Calculated properties

| formula | case | method | remark | result |
|---|---|---|---|---|
| polar orthorhombic (Pca21) HfO2 with Ti on 6.25% of the cation sites | (111) film at +2% biaxial strain, one quasi-random Hf30Ti2O64 cell, lowest unconstrained path found for polarization reversal in 32 formula units | DFT (PBEsol) | not checked against measurements | polarization switching barrier 35.0 meV per formula unit |
| hydroxylated monoclinic HfO₂(1̄11) slab carrying 2.3 terminal OH groups, 2.3 bridging OH groups and 2.3 H₂O molecules per square nanometer | band of the wag of OH2 bonded to Hf (mixed with the rock of OH2 bonded to Hf; bend of OH bonded to two Hf; the lower in wavenumber of 2 such; one mode per cell), 1.3 nm² cell | r2SCAN+rVV10 | not checked against measurements | infrared intensity I_⊥ (per cell, field perpendicular to the surface plane) 13 km/mol |
| clean Ru(0001) | C atom (in CH2; bonded to 2 H, and to 3 Ru of the surface) of the adsorbed product of the step Me* → CH2* + H* (earlier: Me is adsorbed alone), coverage 0.99 per nm² | RPBE ΔSCF on r2SCAN+rVV10 geometries | not checked against measurements; the product may have lower forms | shift in C 1s core ionisation energy (binding energy plus adsorbate-free surface work function) relative to carbon attached to 4 H in CH₄ gas -2.37 eV |
| isolated neutral Cl–Mn diatomic system | lowest electronic state found, spin-unrestricted | scalar-relativistic Hartree-Fock | unlike r2SCAN's | difference between the numbers of majority- and minority-spin electrons at 1.5 Å 6; difference between the numbers of majority- and minority-spin electrons at 1.6 Å 6 |
| Cu substituting for Al at the Σ3 (111)[1-10] symmetric tilt grain boundary in CsCl-type NiAl | 7.04 solute atoms per nm² | DFT (r2SCAN) | the solute's site lies off the boundary plane | shortest Cu-Ni contact 2.35 Å; shortest Cu-Al contact 2.78 Å; net atomic charge of the Cu solute from Bader analysis -0.12 e; extra boundary-normal displacement of the grains compared with the clean boundary (positive = expansion) -0.03 Å |
| gaseous GeH(vinyl) | name: hydrido(vinyl)germanium | CCSD(T)//ωB97X-D3(BJ) | not checked against measurements | VIE 8.88 eV; adiabatic ionization potential with rearrangement of the cation 7.45 eV; vertical electron affinity 0.89 eV; adiabatic electron affinity 0.99 eV; VDE (anion) 0.99 eV |
| surface reaction CH₂NH₂* → CHNH₂* + H* on the Si-terminated IrSi(011) surface (axes b < a < c) | - | harmonic transition-state theory on rev-vdW-DF2 | this method missed its lab check on barriers | log10 of the forward rate constant in s⁻¹ at 200 °C 6.9; log10 of the forward rate constant in s⁻¹ at 300 °C 8.1; log10 of the forward rate constant in s⁻¹ at 400 °C 8.9; base-10 logarithm of the per-site reverse rate constant in s⁻¹ at 300 °C and unit coverages 9.5 |
| reaction CH2C* → CH2* + C* on Si-terminated TiSi(210) (axes b < c < a) | - | harmonic transition-state theory on RPBE//rev-vdW-DF2 | the surface itself rearranges | base-10 logarithm of the per-site reverse rate constant in s⁻¹ at 300 °C and unit coverages 3.2 |